Calculated properties

## Ru (P63/mmc), ordered alloy with Mn on 1 of 16 Ru sites, neutral Ru15Mn cell of symmetry P-6m2
r2SCAN results
remark: good to about 1 Å³
volume change per Mn atom relative to the pure host: -0.3 Å³